First-principles data

Ba₂InGaO₅ (Imma) / r²SCAN / heat of formation -2.47 eV per atom
PaVO₅ (C2/c) / r²SCAN+U / heat of formation -3.14 eV per atom
BaSm₂O₄ (Pnma) / r²SCAN / heat of formation -3.48 eV per atom
WRu2 (I41/amd) / r²SCAN+rVV10 / heat of formation 0.01 eV per atom